Simulation summary

formula  symmetry  method  remark  energy of mixing ΔE_mix (reference states: As2OS2 and As2OSe2, both in space group C2/m) [meV atom⁻¹]
monoclinic As2OSeS  #12  SevenNet-0+D3(BJ) (machine-learned potential)  doubtful: the cell and its end members may not have kept one structure  8.107